DFT results

amorphous SiO2 with 4.1 OH per nm², reaction O-H* + MoF6 → O-MoF5* + HF at a full inhibitor layer of bis(dimethylamino)dimethylsilane (bound by SiMe2(NMe2)2 + H* → SiC4H12N* + C2H7N; 2.1 per nm²), less one molecule per cell,, 1.45 nm² cell / r2SCAN+rVV10 (remark: one patch of a glass that a learned potential made; the reference layer relaxed to a lower form; the slab has a lower form) / QTAIM charge of the reacting O atom at the transition state -1.41 e / QTAIM charge of the reacting H atom at the transition state 0.71 e / QTAIM charge of the reacting Mo atom at the transition state 3.02 e / QTAIM charge of the reacting F atom at the transition state -0.71 e